Calculated properties

| compound | symmetry | case | method | remark | energy of substitution [eV] |
|---|---|---|---|---|---|
| NbWSe$_4$ | P$\bar{6}$m2, No. 187 | Cl incorporated on the Se sublattice (next to 3 Nb), 1 out of 16 | PBE+D3(BJ) | - | -1.1 |
| Y2BiO2 | I4/mmm | F substituting for O, under -0.75% of biaxial strain in the (001) plane (on the ordered crystal's own axes), 1 in 10 | SevenNet-0 (machine-learned potential) | - | 0.3 |
| SnSi$_5$C$_6$ | Pm, No. 6 | Ga incorporated on the Si sublattice (site 1 of 5), 1 out of 10 | r2SCAN | doubtful: it includes the strain energy of another functional's geometry | 2.3 |
| Sc$_3$BIn | R$\bar{3}$m, No. 166 | C incorporated on the B sublattice, 1 out of 7 | LDA | doubtful: it includes the strain energy of another functional's geometry | -1.6 |
| NbMo$_3$S$_8$ | Pmm2, No. 25 | Bi incorporated on the Mo sublattice (site 1 of 3), 1 out of 6 | LDA | doubtful: it includes the strain energy of another functional's geometry | 6.2 |
| ordered InSe$_{0.75}$S$_{0.25}$ | P3m1, No. 156 | I incorporated on the Se sublattice (site 1 of 3), 1 out of 12 | PET-OMat-S+D3(BJ) (machine-learned potential) | - | 0.4 |
| zinc-blende InSb | F-43m | Si substituting for Sb, 1 in 16 | PBEsol | doubtful | 0.9 |
| NaSrIn$_3$P$_4$ | P$\bar{4}$3m, No. 215 | Pb incorporated on the Na sublattice, 1 out of 4 | PET-OMat-S+D3(BJ) (machine-learned potential) | - | 2.3 |
| pseudocubic CdIn$_2$Se$_4$ | - | Au incorporated on the Cd sublattice, 1 out of 4 | PET-OMat-S (machine-learned potential) | - | 1.9 |
| WRuSi | P31m | Ge substituting for Si (3-fold site), 1 in 9 | PBEsol | - | 1.1 |
| InB$_2$PAs$_2$ | P3m1, No. 156 | Zn incorporated on the B sublattice (next to 4 As), 1 out of 8 | r2SCAN | - | -0.4 |
| Pb$_3$GeSi$_3$C$_5$ | P3m1, No. 156 | Bi incorporated on the Pb sublattice (site 1 of 3), 1 out of 9 | SevenNet-l3i5 (machine-learned potential) | - | -0.2 |